DFT results

BaO₆ in C2/c, #15 was studied in r²SCAN, where its electron DOS effective mass equals 6.7 m_0, its conduction band effective density of states N_c at 300 K equals 4.4e+20 per cm³, its separation between the lowest conduction band and the next one of the same spin equals 0.00 eV, its energy offset to the CBM of the other spin channel equals 4.21 eV, its hole effective mass equals 2.4 m_0 and its m*_DOS,h equals 1.3 m_0. Within r2SCAN+U+rVV10, Tl4CrI6 in Cccm is found to have a band center ε_5p − E_VBM of occupied I states of -2.10 eV. BaRe₂O₈·H₂O in P1̄, #2 was studied in HSE06, where its calculated E_g equals 5.61 eV. Within r²SCAN, Zr2Fe3Co in P63/mmc is found to have a reflectance at 450 nm of 54 %, a reflectance at 550 nm of 60 %, a reflectance at 633 nm of 60 % and a reflectance at 650 nm of 61 %. Within r²SCAN, intermetallic Ti₄Fe₃Co in Pmmm, #47 is found to have a mean Bader charge on titanium atoms of 1.27 e, a mean Bader charge on iron atoms of -1.27 e and a mean Bader charge on cobalt atoms of -1.28 e. Within r2SCAN+rVV10, Cl₂O₄Rb₅Sb in Amm2, #38 is found to have a mean Bader atomic volume of rubidium of 27.1 Å^3, a mean Bader atomic volume of antimony of 14.2 Å^3, a mean Bader atomic volume of oxygen of 20.7 Å^3 and a mean Bader atomic volume of chlorine of 35.1 Å^3. Bi₂ClNdO₄ in P4/mmm, #123 was studied in r²SCAN, where its effective mass of electrons in the (001) plane equals 0.25 m_0 and its effective mass of electrons along the crystallographic c axis equals 0.53 m_0. intermetallic Sc₃Co₇Ga₂ in R3̄m, #166 was studied in r²SCAN, where its mean Bader charge on scandium atoms equals 1.54 e, its mean Bader charge on cobalt atoms equals -0.60 e and its mean Bader charge on gallium atoms equals -0.21 e.